Computed values

1. amorphous In-Ga oxide (In:Ga = 2:1), In atom (neighbours O at 2.06, 2.10, 2.12 and 2.15 Å; H at 1.88 Å; nearest metal Ga at 3.18 Å; 1.88 Å from the defect) at interstitial H (charge -1; as H on metal; nearest metals In at 1.9 Å, In at 1.9 Å, In at 2.8 Å, In at 3.0 Å and In at 3.3 Å): r²SCAN ΔSCF (remark: not checked against measurements; a learned potential made the glass; usually not the lowest form at this charge; includes a lasting rearrangement of the glass; without the cell's charged background, about 0.2 eV higher per unit of positive charge) In 3d chemical shift in binding energy, referenced to the average of all In sites in the defect-free film -0.16 eV
2. amorphous mixed oxide of indium, gallium and zinc in the atomic proportions 3:1:1, In atom (neighbours O at 2.08, 2.08, 2.12 and 2.14 Å; H at 1.82 Å; nearest metal Zn at 3.28 Å; 1.82 Å from the defect) at an O vacancy holding one H (charge +1; as H on metal; the missing O was bonded to 3 In; nearest metals In at 2.1 Å, In at 2.1 Å, In at 2.1 Å, Ga at 3.5 Å and In at 3.8 Å): LAK ΔSCF on r²SCAN geometries (remark: not checked against measurements; a learned potential made the glass; without the cell's charged background, about 0.2 eV higher per unit of positive charge) In 3d chemical shift in binding energy, referenced to the average of all In sites in the defect-free film 0.27 eV
3. c-indium oxide, In vacancy, charge -3, on the In site with 6 O at 2.18 Å, atom: In with 6 O at 2.08 to 2.31 Å, 3.3 Å from the defect: r²SCAN ΔSCF (remark: such values missed their lab check, which had only other elements) ΔEB(In 3d) relative to the same site in the perfect lattice -1.27 eV, In 3d core-level binding energy shift relative to the average over In sites in the perfect crystal -1.25 eV, initial-state In 3d binding-energy shift with respect to the corresponding site in the pristine crystal -1.27 eV, core-hole screening component of the indium 3d XPS chemical shift vs. the same crystallographic site in the defect-free crystal 0.00 eV
4. low-density non-crystalline InGaZnO4 (mass density 5.24 g/cm³), In atom (with a share of the trapped electrons; neighbours O at 2.05, 2.10, 2.15 and 2.22 Å; nearest metal In at 2.81 Å; 5.82 Å from the defect) at an O vacancy holding one H (charge -1; as H on metal; the missing O was bonded to 2 Ga and 1 Zn; nearest metals Ga at 1.8 Å, Zn at 2.0 Å, Ga at 2.8 Å, Zn at 3.1 Å and Zn at 3.6 Å): LAK ΔSCF on r²SCAN geometries (remark: not checked against measurements; a learned potential made the glass; it may ionize in a larger cell; metals trap two of the electrons, and in HSE06 such forms are almost never as stable as charge +1; without the cell's charged background, about 0.2 eV higher per unit of positive charge) In 3d chemical shift in binding energy, referenced to the average of all In sites in the defect-free film -0.79 eV
5. amorphous In-Zn-O with In:Zn = 1:1, In atom (neighbours O at 2.15, 2.17, 2.19 and 2.24 Å; H at 1.80 Å; nearest metal Zn at 2.96 Å; 1.8 Å from the defect) at interstitial H (charge -1; as H on metal; nearest metals In at 1.8 Å, Zn at 2.3 Å, Zn at 2.7 Å, Zn at 2.9 Å and Zn at 3.0 Å): LAK ΔSCF on r²SCAN geometries (remark: not checked against measurements; a learned potential made the glass; usually not the lowest form at this charge; includes a lasting rearrangement of the glass; without the cell's charged background, about 0.2 eV higher per unit of positive charge) In 3d chemical shift in binding energy, referenced to the average of all In sites in the defect-free film -0.30 eV
6. amorphous mixed oxide of indium, gallium and zinc in the atomic proportions 1:2:1, In atom (with a share of the trapped electrons; neighbours O at 2.09, 2.12 and 2.21 Å; nearest metal Ga at 2.56 Å; 6.19 Å from the defect) at interstitial H (charge -1; as a hydroxyl; nearest metals Zn at 2.3 Å, Ga at 2.4 Å, Zn at 2.9 Å, In at 2.9 Å and Ga at 3.0 Å): LAK ΔSCF on r²SCAN geometries (remark: not checked against measurements; a learned potential made the glass; metals trap two of the electrons, and in HSE06 such forms are almost never as stable as charge +1; includes a lasting rearrangement of the glass; without the cell's charged background, about 0.2 eV higher per unit of positive charge) In 3d chemical shift in binding energy, referenced to the average of all In sites in the defect-free film -0.15 eV
7. amorphous mixed oxide of indium, gallium and zinc in the atomic proportions 4:1:1, In atom (neighbours O at 2.06, 2.10, 2.12, 2.21 and 2.21 Å; nearest metal Ga at 3.12 Å; 2.29 Å from the defect) at an O vacancy (charge +2; the missing O was bonded to 2 In and 2 Ga; nearest metals Ga at 2.2 Å, In at 2.3 Å, In at 2.5 Å, Ga at 2.8 Å and Zn at 3.3 Å): LAK ΔSCF on r²SCAN geometries (remark: not checked against measurements; a learned potential made the glass; includes a lasting rearrangement of the glass; without the cell's charged background, about 0.2 eV higher per unit of positive charge) In 3d chemical shift in binding energy, referenced to the average of all In sites in the defect-free film 0.07 eV
8. amorphous mixed oxide of indium, gallium and zinc in the atomic proportions 4:2:3, metal with a share of the trapped electrons at an O vacancy (charge 0): HSE06 ΔSCF on r²SCAN geometries (remark: not checked against measurements; a learned potential made the glass; some sites may ionize in a larger cell; some sites include a lasting rearrangement of the glass) mean In 3d core-level binding-energy shift over the 7 sites bonded to 5 O (relative to the In mean in the defect-free film) -0.45 eV
9. amorphous mixed oxide of indium, gallium and zinc in the atomic proportions 1:3:6, In atom (with a share of the trapped electrons; neighbours O at 2.12, 2.19, 2.27 and 2.44 Å; nearest metal Zn at 3.04 Å; 2.59 Å from the defect) at interstitial H (charge -1; as a hydroxyl; nearest metals Zn at 2.5 Å, Ga at 2.5 Å, In at 2.6 Å, Zn at 2.6 Å and Zn at 2.9 Å): LAK ΔSCF on r²SCAN geometries (remark: not checked against measurements; a learned potential made the glass; metals trap two of the electrons, and in HSE06 such forms are almost never as stable as charge +1; includes a lasting rearrangement of the glass; without the cell's charged background, about 0.2 eV higher per unit of positive charge) In 3d chemical shift in binding energy, referenced to the average of all In sites in the defect-free film -0.50 eV
10. amorphous In-Ga-O with In:Ga = 1:2, In atom (with a share of the trapped electrons; neighbours O at 2.12, 2.17, 2.26 and 2.37 Å; nearest metal In at 2.77 Å; 2.68 Å from the defect) at interstitial H (charge -1; as a hydroxyl; nearest metals Ga at 2.3 Å, Ga at 2.5 Å, In at 2.7 Å, Ga at 2.9 Å and In at 3.1 Å): LAK ΔSCF on r²SCAN geometries (remark: not checked against measurements; a learned potential made the glass; metals trap two of the electrons, and in HSE06 such forms are almost never as stable as charge +1; without the cell's charged background, about 0.2 eV higher per unit of positive charge) In 3d chemical shift in binding energy, referenced to the average of all In sites in the defect-free film -0.10 eV
11. amorphous SiO2 on amorphous InGaZnO4, In atom (bonded to 4 O at 2.03 to 2.49 Å and 1 N at 2.09 Å; bonded to the added N; at the interface) at an O vacancy with added N (charge -1; 0.9 Å into the amorphous InGaZnO4 from the interface) in a stack: HSE06 ΔSCF (remark: atoms' shifts narrowly missed their lab check; one small model of the interface) defect-induced shift in the In 3d binding energy of the same atom -0.93 eV
12. amorphous mixed oxide of indium, gallium and zinc in the atomic proportions 2:1:1, In atom (with a share of the trapped electrons; neighbours O at 2.05, 2.12 and 2.16 Å; nearest metal Ga at 2.69 Å; 1.92 Å from the defect) at an O vacancy (charge 0; the missing O was bonded to 1 In, 1 Ga and 1 Zn; nearest metals Ga at 1.5 Å, In at 1.9 Å, Zn at 2.5 Å, Ga at 3.4 Å and Zn at 3.5 Å): r²SCAN ΔSCF (remark: not checked against measurements; a learned potential made the glass) In 3d chemical shift in binding energy, referenced to the average of all In sites in the defect-free film -0.28 eV
13. amorphous mixed oxide of indium, gallium and zinc in the atomic proportions 2:1:3, In atom (neighbours O at 2.04, 2.05, 2.20, 2.24 and 2.34 Å; nearest metal In at 3.21 Å; 2.52 Å from the defect) at an O vacancy (charge +2; the missing O was bonded to 2 In and 2 Zn; nearest metals Zn at 2.5 Å, Zn at 2.5 Å, In at 2.5 Å, In at 3.0 Å and Zn at 3.1 Å): HSE06 ΔSCF on r²SCAN geometries (remark: not checked against measurements; a learned potential made the glass; without the cell's charged background, about 0.2 eV higher per unit of positive charge) In 3d chemical shift in binding energy, referenced to the average of all In sites in the defect-free film 0.55 eV
14. amorphous In-Ga-Zn oxide (In:Ga:Zn = 10:1:1), In atom (neighbours O at 2.09, 2.13, 2.15, 2.23 and 2.27 Å; H at 1.98 Å; nearest metal In at 3.12 Å; 1.98 Å from the defect) at interstitial H (charge -1; as H on metal; nearest metals In at 2.0 Å, In at 2.0 Å, In at 2.5 Å, In at 3.0 Å and Zn at 3.1 Å): r²SCAN ΔSCF (remark: not checked against measurements; a learned potential made the glass; usually not the lowest form at this charge; without the cell's charged background, about 0.2 eV higher per unit of positive charge) In 3d chemical shift in binding energy, referenced to the average of all In sites in the defect-free film -0.38 eV
15. amorphous In-Ga-Zn oxide (In:Ga:Zn = 1:3:2), In atom (neighbours O at 2.02, 2.08 and 2.11 Å; H at 1.82 Å; nearest metal Ga at 2.96 Å; 1.82 Å from the defect) at an O vacancy holding one H (charge +1; as H on metal; the missing O was bonded to 2 In, 1 Ga and 1 Zn; nearest metals In at 2.1 Å, In at 2.2 Å, Ga at 2.2 Å, Zn at 2.6 Å and Zn at 3.6 Å): HSE06 ΔSCF on r²SCAN geometries (remark: not checked against measurements; a learned potential made the glass; without the cell's charged background, about 0.2 eV higher per unit of positive charge) In 3d chemical shift in binding energy, referenced to the average of all In sites in the defect-free film 0.49 eV
16. amorphous mixed oxide of indium, gallium and zinc in the atomic proportions 5:1:6, metal with a share of the trapped electrons at an O vacancy (charge 0): r²SCAN ΔSCF (remark: not checked against measurements; a learned potential made the glass; some sites may ionize in a larger cell; some sites include a lasting rearrangement of the glass) In 3d binding energy minus its mean over In atoms in the defect-free film, highest of 15 sites where the atom in question is In 0.16 eV, site-to-site variation (1σ) in the In 3d core-level shift across the 15 sites where the atom in question is In 0.26 eV, mean In 3d core-level binding-energy shift over the 8 sites bonded to 3 O (relative to the In mean in the defect-free film) -0.27 eV, mean In 3d core-level binding-energy shift over the 6 sites bonded to 4 O (relative to the In mean in the defect-free film) -0.33 eV
17. amorphous mixed oxide of indium, gallium and zinc in the atomic proportions 1:1:4, In atom (neighbours O at 2.15, 2.18, 2.19, 2.26 and 2.43 Å; H at 1.77 Å; nearest metal Zn at 3.10 Å; 1.77 Å from the defect) at interstitial H (charge -1; as H on metal; nearest metals In at 1.8 Å, Ga at 2.4 Å, Zn at 2.6 Å, Zn at 2.7 Å and Ga at 3.3 Å): LAK ΔSCF on r²SCAN geometries (remark: not checked against measurements; a learned potential made the glass; usually not the lowest form at this charge; without the cell's charged background, about 0.2 eV higher per unit of positive charge) In 3d chemical shift in binding energy, referenced to the average of all In sites in the defect-free film -0.24 eV
18. amorphous mixed oxide of indium, gallium and zinc in the atomic proportions 1:1:2, In atom (neighbours O at 2.10, 2.13, 2.14, 2.20 and 2.31 Å; nearest metal Ga at 3.01 Å; 2.21 Å from the defect) at an O vacancy (charge +2; the missing O was bonded to 1 In and 2 Ga; nearest metals In at 2.2 Å, Ga at 3.0 Å, Ga at 3.0 Å, Zn at 3.1 Å and Ga at 3.4 Å): r²SCAN ΔSCF (remark: not checked against measurements; a learned potential made the glass; without the cell's charged background, about 0.2 eV higher per unit of positive charge) In 3d chemical shift in binding energy, referenced to the average of all In sites in the defect-free film 0.40 eV
19. amorphous mixed oxide of indium, gallium and zinc in the atomic proportions 2:1:2, In atom (neighbours O at 2.12, 2.13, 2.16, 2.22, 2.24 and 2.35 Å; nearest metal Ga at 3.14 Å), pristine, quenched model 2: r²SCAN ΔSCF (remark: not checked against measurements; a learned potential made the glass) In 3d chemical shift in binding energy, referenced to the average of all In sites in the defect-free film 0.09 eV
20. CuAu-I ordered InGaAs2 in P-4m2, vacancy of As next to a vacancy of Ga, In and Ga in alternate (001) planes (the real alloy is mostly random), charge 0, atom: In with 3 As at 2.58 to 2.59 Å, 3.1 Å from the defect: PBEsol ΔSCF on r²SCAN geometries (remark: such values missed their lab check, which had only other elements; one k-point can split like atoms by about 0.3 eV; less sure, as charge may have moved towards the hole) EB(In 3d) − EB(In 3d, perfect crystal) 0.57 eV
21. amorphous In-Ga-Zn oxide (In:Ga:Zn = 5:1:3), nearest metal to an H on metal at an O vacancy holding one H (charge +1): LAK ΔSCF on r²SCAN geometries (remark: not checked against measurements; a learned potential made the glass; without the cell's charged background, about 0.2 eV higher per unit of positive charge; some sites aren't minima in HSE06; some sites include a lasting rearrangement of the glass) In 3d core-level shift (CLS) averaged over 6 In sites and referenced to the mean In binding energy in the defect-free film 0.26 eV, In 3d XPS binding-energy shift from the element's average in the defect-free film (lowest of 6 sites occupied by In) -0.04 eV, In 3d binding energy minus its mean over In atoms in the defect-free film, highest of 6 sites where the atom in question is In 0.82 eV, In 3d core-level binding energy shift relative to the In average in the defect-free film, averaged over the 3 sites bonded to 4 O and 1 H 0.34 eV, In 3d core-level binding energy shift relative to the In average in the defect-free film, averaged over the 3 sites bonded to 5 O and 1 H 0.18 eV
22. amorphous mixed oxide of indium, gallium and zinc in the atomic proportions 2:3:1, In atom (neighbours O at 2.09, 2.14, 2.14, 2.24, 2.30 and 2.41 Å; nearest metal Ga at 3.12 Å), pristine, quenched model 2: r²SCAN ΔSCF (remark: not checked against measurements; a learned potential made the glass) In 3d chemical shift in binding energy, referenced to the average of all In sites in the defect-free film -0.09 eV
23. amorphous mixed oxide of indium, gallium and zinc in the atomic proportions 2:2:1, In atom (neighbours O at 2.07, 2.15, 2.15, 2.27, 2.29 and 2.31 Å; nearest metal Zn at 3.17 Å), pristine, quenched model 5: LAK ΔSCF on r²SCAN geometries (remark: not checked against measurements; a learned potential made the glass) In 3d chemical shift in binding energy, referenced to the average of all In sites in the defect-free film -0.23 eV
24. amorphous Al2O3 on amorphous In3GaZn2O8, In atom (bonded to 6 O at 2.12 to 2.28 Å; 6.6 Å into the amorphous In3GaZn2O8 from the interface) in a stack: PBEsol ΔSCF on HSE06 geometries (remark: atoms' shifts narrowly missed their lab check; one small model of the interface) In 3d XPS peak shift towards higher binding energy from the average position inside the amorphous In3GaZn2O8 -0.31 eV, initial-state contribution to the In 3d core-level shift relative to the mean line inside the amorphous In3GaZn2O8 -0.33 eV, final-state contribution to the In 3d core-level shift relative to the mean line inside the amorphous In3GaZn2O8 0.02 eV